Simulation summary

crystal, case, theory, remark, "log k (base 10, k in s⁻¹) for the surface reaction from the adsorbed state at 250 °C"
clean (111) facet of Cu, "reaction HfCp(NMe2)3 → Hf(C5H5)(NMe2)2* + NMe2* (HfCp(NMe2)3 = (cyclopentadienyl)tris(dimethylamido)hafnium) at a full inhibitor layer of butylphosphonic acid (bound by BuPO3H2 → PC4H10O3* + ½ H2; 5.4 per nm²), 10 Pa gas pressure, 1.48 nm² cell", transition-state theory on optB88-vdW//r²SCAN+rVV10, "not checked against measurements; a surface atom is drawn up, over an unknown barrier; from a constrained structure, not a true saddle; its electronic state is in doubt; the inhibitors move aside, over an unknown barrier; with estimated vibrations", -23.1
a-MoO3 with 4.1 OH/nm² (Mo native oxide model), "reaction [C2H3O2]* + Ru(tmm)(CO)3 → [C2H3O2]Ru(tmm)(CO)2* + CO (Ru(tmm)(CO)3 = tricarbonyl(trimethylenemethane)ruthenium) at a full inhibitor layer of acetic acid (bound by AcOH + OH* → C2H3O2* + H2O; 4.1 per nm²), 10 Pa gas pressure, 1.46 nm² cell", transition-state theory on rev-vdW-DF2//r²SCAN+rVV10, "not checked against measurements; a structure isn't fully relaxed; from a constrained structure, not a true saddle; one patch of a glass that a learned potential made; the reference layer relaxed to a lower form; with estimated vibrations", -4.0